Simulation summary

nitrided SiO₂/4H-SiC(11-20), C atom (bonded to 1 H at 1.08 Å and 3 Si at 1.86 to 1.87 Å; bonded to the added H; 3.9 Å into the 4H-SiC from the interface) at a Si vacancy with added 4 H (charge 0; 1.9 Å into the 4H-SiC from the interface) in a stack by HSE (remark: one small model of the interface) => q_IAO(C) in the ground state -0.99 e